CrCo5 [P-62m], at the lattice parameters of CrIr5 / SevenNet-l3i5 (machine-learned potential) (remark: doubtful: this method may have relaxed the cell to another structure than the given one) / lowest optical-branch frequency at the BZ center (negative for an imaginary mode) -71.83 cm⁻¹
ordered Sn0.5Ge0.2Si0.3 [Imm2], -2.4% equibiaxial strain in (100) / GGA-PBEsol / lowest optical-branch frequency at the BZ center (negative for an imaginary mode) 25.74 cm⁻¹
MoNi3 [Pm-3n] / GGA-PBEsol / lowest optical-branch frequency at the BZ center (negative for an imaginary mode) 106.4 cm⁻¹
AuTaF6 [P4_2/mcm] / r²SCAN / lowest optical-branch frequency at the BZ center (negative for an imaginary mode) -38.75 cm⁻¹ / direction-averaged optical dielectric constant 2.739 / zero-frequency electronic refractive index (directional average) 1.655 / optical birefringence (extraordinary minus ordinary) -0.007
WTe2 [R3m] / rVV10 / lowest optical-branch frequency at the BZ center (negative for an imaginary mode) 116.2 cm⁻¹ / orientation-averaged phonon thermal conductivity at 300 K 14.17 W/m·K / κ_L (⊥ c, 300 K) 20.26 W/m·K / directionally averaged lattice thermal conductivity at 300 K without isotope scattering 14.54 W/m·K
BaSrLuAsO6 [F-43m] / GGA-PBEsol / lowest optical-branch frequency at the BZ center (negative for an imaginary mode) 20.91 cm⁻¹ / direction-averaged optical dielectric constant 4.435 / zero-frequency electronic refractive index (directional average) 2.106 / optical birefringence (extraordinary minus ordinary) 0.000
Na3In2GaO6 [C2/m] / GGA-PBEsol / lowest optical-branch frequency at the BZ center (negative for an imaginary mode) 80.27 cm⁻¹
Kr [P6_3/mmc], P = 1 GPa / vdW-DF3-opt1 / lowest optical-branch frequency at the BZ center (negative for an imaginary mode) 37.30 cm⁻¹
Li2NaAuO [P4/mmm] / GGA-PBEsol / lowest optical-branch frequency at the BZ center (negative for an imaginary mode) 58.13 cm⁻¹
LiMgPdSn-type CrFeCoGe / PET-OMat-S (machine-learned potential) / lowest optical-branch frequency at the BZ center (negative for an imaginary mode) 216.9 cm⁻¹
LaAuCu4 [F-43m] / GGA-PBEsol / lowest optical-branch frequency at the BZ center (negative for an imaginary mode) 82.40 cm⁻¹ / e-ph coupling constant 0.257 / electron mean free path at 300 K 8.838 nm
MoP2 [C2/m], P = 6 GPa / HSE / lowest optical-branch frequency at the BZ center (negative for an imaginary mode) 197.2 cm⁻¹
Cu2CdPbSTe3 [Cm] / SevenNet-0 (machine-learned potential) / lowest optical-branch frequency at the BZ center (negative for an imaginary mode) 30.86 cm⁻¹
SrAl2Te4 [P4/nbm], -3% equibiaxial strain in (110) / r²SCAN / lowest optical-branch frequency at the BZ center (negative for an imaginary mode) 40.99 cm⁻¹ / direction-averaged optical dielectric constant 6.629 / zero-frequency electronic refractive index (directional average) 2.575
YHfNb2Ge2 [P4mm] / PET-MAD-S 1.6 (machine-learned potential) / lowest optical-branch frequency at the BZ center (negative for an imaginary mode) 100.7 cm⁻¹
Pt4Cu [I4/mmm] / PET-OMat-S (machine-learned potential) / lowest optical-branch frequency at the BZ center (negative for an imaginary mode) 55.58 cm⁻¹
ordered Si0.25Ge0.75O2 [P-4], -1.2% equibiaxial strain in (001) / MACE-MPA-0 (machine-learned potential) / lowest optical-branch frequency at the BZ center (negative for an imaginary mode) 41.78 cm⁻¹
Ca2LaFeO6 [Fm-3m] / MACE-MPA-0 (machine-learned potential) (remark: not the ground state) / lowest optical-branch frequency at the BZ center (negative for an imaginary mode) -220.7 cm⁻¹
Rb2SrIn [P4/mmm] / rev-vdW-DF2 / lowest optical-branch frequency at the BZ center (negative for an imaginary mode) 20.58 cm⁻¹
ordered Cd0.25Hg0.5Zn0.25Te0.25S0.75 [Amm2], +6.75% shear deformation between [010] and [001] / GGA-PBEsol / lowest optical-branch frequency at the BZ center (negative for an imaginary mode) 23.65 cm⁻¹
Ba2TaMnO6 [Fm-3m] / r²SCAN (remark: not the ground state) / lowest optical-branch frequency at the BZ center (negative for an imaginary mode) 127.4 cm⁻¹
chalcopyrite AgInS2, uniaxial strain ε = +1% along [100] / GGA-PBEsol / lowest optical-branch frequency at the BZ center (negative for an imaginary mode) 33.13 cm⁻¹
Ba2SrWO6 [C2/m] / r²SCAN+D3(BJ) / lowest optical-branch frequency at the BZ center (negative for an imaginary mode) 60.39 cm⁻¹ / direction-averaged optical dielectric constant 4.115 / zero-frequency electronic refractive index (directional average) 2.029
LiAgIn2Te4 [I-4], at the lattice parameters of LiAgGa2Te4 / r²SCAN / lowest optical-branch frequency at the BZ center (negative for an imaginary mode) 22.18 cm⁻¹ / direction-averaged optical dielectric constant 7.775 / zero-frequency electronic refractive index (directional average) 2.788
Ta2CoRu5 [I4/mmm] / r²SCAN / lowest optical-branch frequency at the BZ center (negative for an imaginary mode) 64.95 cm⁻¹
Li3RhO4 [Cmmm] / GGA-PBEsol (remark: not the ground state) / lowest optical-branch frequency at the BZ center (negative for an imaginary mode) 130.0 cm⁻¹
InGaSSe [Cm] / rev-vdW-DF2 / lowest optical-branch frequency at the BZ center (negative for an imaginary mode) 71.03 cm⁻¹
K2MgZnSTe2 [Cm], at the lattice parameters of K2ZnCdSTe2 / GGA-PBEsol / lowest optical-branch frequency at the BZ center (negative for an imaginary mode) 58.84 cm⁻¹ / direction-averaged optical dielectric constant 5.158 / zero-frequency electronic refractive index (directional average) 2.271
Sn3Ge2SiN8 [R3m], at 3 GPa / r²SCAN / lowest optical-branch frequency at the BZ center (negative for an imaginary mode) 97.10 cm⁻¹ / orientation-averaged phonon thermal conductivity at 300 K 22.66 W/m·K / κ_L (⊥ c, 300 K) 21.09 W/m·K / κ_L along the c axis at 300 K 25.79 W/m·K / directionally averaged lattice thermal conductivity at 300 K without isotope scattering 23.58 W/m·K
BaMnPF [P4/nmm] / r²SCAN / lowest optical-branch frequency at the BZ center (negative for an imaginary mode) 72.36 cm⁻¹
Ba2SnSbO6 [Fm-3m] / GGA-PBEsol / lowest optical-branch frequency at the BZ center (negative for an imaginary mode) -30.93 cm⁻¹
V2N [Pnnm] / HSE / lowest optical-branch frequency at the BZ center (negative for an imaginary mode) 210.7 cm⁻¹